{"formula": "B1 Cr1 V1", "sg": "Ima2", "xc": "PET-OMat-S (machine-learned potential)", "remark": "doubtful: the cell and its end members may not have kept one structure", "ΔE_mix vs. I4/mcm Cr2B and I4/mcm V2B [meV per atom]": -15.01}
{"formula": "B2 Cr1 V3", "sg": "Fmm2", "xc": "LAK", "remark": "doubtful: it includes the strain energy of another functional's geometry", "ΔE_mix vs. I4/mcm Cr2B and I4/mcm V2B [meV per atom]": -1.188}